DFT results

cubic perovskite PbMoO3 [Pm-3m] by r²SCAN => near-Fermi-level density of states (DOS, window half-width ≈ 0.4 eV) 0.448 states/eV per atom, highest zone-center phonon frequency of the computed cell 645.1 cm-1
orthorhombic FeCo5Al3Si3 [Imm2] by r²SCAN (remark: doubtful) => near-Fermi-level density of states (DOS, window half-width ≈ 0.4 eV) 0.269 states/eV per atom, degree of spin polarisation around EF 55.60 %, highest zone-center phonon frequency of the computed cell 411.4 cm-1, maximum local spin moment 0.852 μB, excess enthalpy over a mechanical mixture of Fm-3m Co2AlSi and Fm-3m Fe2AlSi 0.357 meV per atom
B2 PdCu [Pm-3m] by rSCAN => near-Fermi-level density of states (DOS, window half-width ≈ 0.4 eV) 1.058 states/eV per atom
trigonal Sn2WMoTe8 [P3m1] by rVV10 => near-Fermi-level density of states (DOS, window half-width ≈ 0.4 eV) 0.437 states/eV per atom
tetragonal ScIn [P4/mmm] by WC => near-Fermi-level density of states (DOS, window half-width ≈ 0.4 eV) 0.888 states/eV per atom
trigonal Ti2MoRu9 [P-3m1] by HSE => near-Fermi-level density of states (DOS, window half-width ≈ 0.4 eV) 0.871 states/eV per atom
HfTiZr2N [Pmmm] by optPBE-vdW => near-Fermi-level density of states (DOS, window half-width ≈ 0.4 eV) 0.965 states/eV per atom, excess enthalpy over a mechanical mixture of P4/mmm Hf2Zr2N and P4/mmm Ti2Zr2N -2.313 meV per atom
tetragonal Rh4NiPtAl6 [I4/mmm] by r2SCAN-L => near-Fermi-level density of states (DOS, window half-width ≈ 0.4 eV) 0.425 states/eV per atom
monoclinic HfZrTiN3 [C2] by r²SCAN => near-Fermi-level density of states (DOS, window half-width ≈ 0.4 eV) 0.386 states/eV per atom
trigonal Ta8Si3C [P-3m1] by r²SCAN => near-Fermi-level density of states (DOS, window half-width ≈ 0.4 eV) 0.449 states/eV per atom, highest zone-center phonon frequency of the computed cell 518.9 cm-1, excess enthalpy over a mechanical mixture of P-3m1 Ta2C and P-3m1 Ta2Si 140.0 meV per atom
orthorhombic AgInSb [Ima2] by optB88-vdW (remark: doubtful: the k-mesh, or the interpolation on it, may be too coarse) => near-Fermi-level density of states (DOS, window half-width ≈ 0.4 eV) 0.402 states/eV per atom
orthorhombic SnGeC [F222] by SCAN => near-Fermi-level density of states (DOS, window half-width ≈ 0.4 eV) 0.339 states/eV per atom
HfScTi2P2 [P4mm] by vdW-DF => near-Fermi-level density of states (DOS, window half-width ≈ 0.4 eV) 0.605 states/eV per atom
orthorhombic Sc2ZnCdSn2 [Amm2] by optPBE-vdW => near-Fermi-level density of states (DOS, window half-width ≈ 0.4 eV) 0.494 states/eV per atom
CaRhN [P4/mmm] by GGA-PBEsol => near-Fermi-level density of states (DOS, window half-width ≈ 0.4 eV) 0.469 states/eV per atom
SnCd6S3Te4 [Imm2] by GGA-PBEsol => near-Fermi-level density of states (DOS, window half-width ≈ 0.4 eV) 0.128 states/eV per atom
rhombohedral Ge3In2S6 [R3m], on the lattice of Ge3Bi2S6 by r2SCAN+rVV10 => near-Fermi-level density of states (DOS, window half-width ≈ 0.4 eV) 0.166 states/eV per atom
Ti4Bi2SbAs5 [Pm] by BEEF-vdW => near-Fermi-level density of states (DOS, window half-width ≈ 0.4 eV) 0.404 states/eV per atom, excess enthalpy over a mechanical mixture of Fmm2 Ti2BiSb3 and Fmm2 Ti2BiAs3 5.371 meV per atom
CoTiNi2N [P4/mmm], on the lattice of CoPtNi2N by MS0 => near-Fermi-level density of states (DOS, window half-width ≈ 0.4 eV) 0.608 states/eV per atom, degree of spin polarisation around EF 31.65 %, maximum local spin moment 1.359 μB
orthorhombic Zr4Nb4SnGe3 [Amm2] by r²SCAN => near-Fermi-level density of states (DOS, window half-width ≈ 0.4 eV) 0.526 states/eV per atom, highest zone-center phonon frequency of the computed cell 276.4 cm-1
monoclinic Si4Ge2SnC [Cm] by DFT-LDA => near-Fermi-level density of states (DOS, window half-width ≈ 0.4 eV) 0.191 states/eV per atom
RhAu3 [Pm-3m] by LDA (VWN) => near-Fermi-level density of states (DOS, window half-width ≈ 0.4 eV) 1.048 states/eV per atom
monoclinic HfSnSe4 [P2/m] by r2SCAN+rVV10 => near-Fermi-level density of states (DOS, window half-width ≈ 0.4 eV) 0.209 states/eV per atom
orthorhombic Cr3Fe3Ir2N2 [Fmmm] by HSE => near-Fermi-level density of states (DOS, window half-width ≈ 0.4 eV) 0.406 states/eV per atom, degree of spin polarisation around EF -4.17 %, maximum local spin moment 3.452 μB
cubic ZrFeCo4 [F-43m] by GGA-PBEsol => near-Fermi-level density of states (DOS, window half-width ≈ 0.4 eV) 1.211 states/eV per atom, degree of spin polarisation around EF -61.51 %, Voigt–Reuss–Hill shear modulus 85.32 GPa, Young's modulus E in the Hill approximation 224.5 GPa, elastic tensor component C11 304.3 GPa, elastic tensor component C12 152.8 GPa
tetragonal CaMg2Pt2 [I4/mmm] by N12 => near-Fermi-level density of states (DOS, window half-width ≈ 0.4 eV) 0.340 states/eV per atom
AlTaSe4 [P2/c] by DFT-LDA => near-Fermi-level density of states (DOS, window half-width ≈ 0.4 eV) 0.269 states/eV per atom
orthorhombic Zr2TiCo6Sn3 [Immm] by GGA-PBEsol => near-Fermi-level density of states (DOS, window half-width ≈ 0.4 eV) 0.510 states/eV per atom, degree of spin polarisation around EF -0.55 %, Voigt–Reuss–Hill shear modulus 82.92 GPa, Young's modulus E in the Hill approximation 215.1 GPa, highest zone-center phonon frequency of the computed cell 246.3 cm-1, maximum local spin moment 1.057 μB
rhombohedral PbSi6C2Ge5 [R3m] by GFN1-xTB (tight binding) => near-Fermi-level density of states (DOS, window half-width ≈ 0.4 eV) 0.106 states/eV per atom
BaMnNiSbAs [C2221] by r²SCAN => near-Fermi-level density of states (DOS, window half-width ≈ 0.4 eV) 0.548 states/eV per atom, degree of spin polarisation around EF 39.64 %, Voigt–Reuss–Hill shear modulus 20.78 GPa, Young's modulus E in the Hill approximation 54.48 GPa, highest zone-center phonon frequency of the computed cell 257.2 cm-1, maximum local spin moment 3.759 μB
orthorhombic ordered PtGe0.5Si0.5 [Pmn21] by MS0 => near-Fermi-level density of states (DOS, window half-width ≈ 0.4 eV) 0.243 states/eV per atom
orthorhombic IrPtO4 [Cmmm] by PBEsol+SOC => near-Fermi-level density of states (DOS, window half-width ≈ 0.4 eV) 0.499 states/eV per atom